Task: estimate the OFR2 result for tetragonal MnFe2Ni (space group P4/mmm) (-1.6% biaxial strain in the (001) plane) (remark: doubtful).
Answer: density of states within about 0.2 eV of the Fermi level 0.940 states/eV per atom, mean Fermi velocity 3.387 10⁵ m/s, spin polarisation near the Fermi level 12.72 % and largest spin moment on one atom 1.986 μB

Task: estimate the optB88-vdW result for Y3PS2 (space group C2/m) (Immm order).
Answer: calculated band gap 0.00 eV

Q: What does r²SCAN give for Pb2FeTaO6 (space group Pmm2) (remark: not the ground state)?
A: The volume is 13.2 Å³ per atom.

Q: What does EV93 give for BaSiF (space group R-3m) (remark: doubtful: the gap is so narrow that the bands may be crossed or inverted)?
A: The calculated band gap is 0.08 eV.

Q: What does GW (G0W0@PBE) give for C40 CrSi2 (space group P6222) (+0.5% uniaxial strain along [0001])?
A: The calculated smallest direct gap is 0.717 eV.
When unstrained CrSi2 (P6222) is measured, the smallest direct gap is 0.67 eV (optical absorption).

Task: estimate the r²SCAN result for trigonal FeCu3C6N6 (space group P-31m) (-1.5% biaxial strain in the (11-20) plane).
Answer: calculated band gap 0.00 eV

Task: estimate the HSE06 result for tetragonal CaTiNb2O8 (space group I-4m2) (on the lattice of CaZrNb2O8).
Answer: calculated band gap 3.18 eV

Task: estimate the r²SCAN result for monoclinic HfZrTi2O8 (space group Cm) (-0.8% biaxial strain in the (001) plane).
Answer: lattice constant a 10.77 Å, lattice constant b 3.895 Å, lattice constant c 7.761 Å, density 5.358 g/cm³, mean distance to the nearest neighbour 1.956 Å and shortest distance from Zr to its first shell of neighbours 2.014 Å